| compound | case | functional | remark | result |
|---|---|---|---|---|
| silver (111) surface, bare before adsorption, with 4.6 × 10¹⁴ Cl atoms/cm² adsorbed | reaction 1/2 Cl2(g) → Cl(surface), 0.86 nm² cell | RPBE//r²SCAN+rVV10 | r2SCAN+rVV10 missed its lab check | mean energy change of the reaction on going from zero to this coverage -1.25 eV; coverage-averaged reaction energy, 3.5 nm⁻² → this coverage -1.25 eV |
| Si(100)-(2×1), with one H on each dimer atom, after adsorbing 0.8 HCl per nm² | reaction HCl(g) → HCl(surface, split or whole), 1.18 nm² cell | RPBE//r²SCAN+rVV10 | r2SCAN+rVV10 missed its lab check on metals; a rebuilt layer, which a real surface needn't reach | mean energy change of the reaction on going from zero to this coverage -0.56 eV |